We ran transition-state theory on r²SCAN+rVV10 on HfCl4 adsorbed on a full inhibitor layer of acetic acid (bound by AcOH + OH* → C2H3O2* + H2O; 3.4 per nm²) on a-SiO2 with an OH site density of 4.1 sites/nm² (1.45 nm² surface unit cell, gas-phase pressure of 10 Pa) (remark: not checked against measurements; one patch of a glass that a learned potential made; the slab has a lower form; with estimated vibrations) and found that its log10 of the equilibrium fractional coverage by the intact molecule at 250 °C, ignoring reactions is -0.7.
We ran r2SCAN on an In atom (bonded to 5 O and 1 H; to 6 O without the defect; 2.37 Å from the defect) at an O vacancy holding two H (charge +2; as one H on metal and a hydroxyl; the missing O was bonded to 3 In and 1 Zn; nearest metals Zn at 1.8 Å, In at 2.1 Å, In at 2.4 Å, In at 2.4 Å and Ga at 3.8 Å) in non-crystalline In–Ga–Zn oxide with [In]:[Ga]:[Zn] = 2:1:1 (remark: not checked against measurements; a learned potential made the glass; without the cell's charged background, about 0.2 eV higher per unit of positive charge; with the core hole its sign may differ) and found that its initial-state chemical shift of the In 1s binding energy from its mean in the defect-free film is 0.52 eV and its change in the atom's initial-state In 1s binding energy on introducing the defect is 0.81 eV.
We ran HSEsol on a Li–H defect pair (Li_Zn–H_i) in InGaZnO4 (P2/m, monoclinic) (cations ordered, energetically most favourable configuration at each charge) (remark: not checked against measurements) and found that its transition level ε(+/0) measured from the VBM is 0.07 eV, its pressure coefficient of the (+1/0) transition level relative to the valence band maximum is -18 meV/GPa and its pressure coefficient of the (+1/0) transition level relative to the conduction band, as depth below the CBM is 41 meV/GPa.
When the etch step (*Si)2(*SiH)SiH + H2O(g) + H2O(g) → (*Si)2(*SiH)Si(OH) + H2(g) + H2O(g) (H2O replacing H, with a second H2O as the proton's relay) on Si(100)-(2×1), with one H on each dimer atom (1.18 nm² cell) is calculated with transition-state theory on rev-vdW-DF2//r²SCAN+rVV10 (remark: r2SCAN+rVV10 missed its lab check on barriers), the log10 of the kinetic constant in s⁻¹ for the adsorbed molecule passing over the barrier at 25 °C is -6.8, the log10 of the kinetic constant in s⁻¹ for the adsorbed molecule passing over the barrier at 250 °C is 0.4 and the log10 of the kinetic constant in s⁻¹ for the adsorbed molecule passing over the barrier at 600 °C is 4.1.